DFT results

Crystal & Symmetry & Theory & N-type doping limit below G0W0's conduction-band bottom [eV] \\
\hline
Sr$_2$LaGa$_{11}$O$_{20}$ & Cm, monoclinic & r2SCAN+rVV10 for the defects, against the other code's G0W0 band edges & 1.11 \\
Au$_2$O(SeO$_3$)$_2$ & Pba2, orthorhombic & r2SCAN+rVV10 for the defects, against the other code's G0W0 band edges & -0.47 \\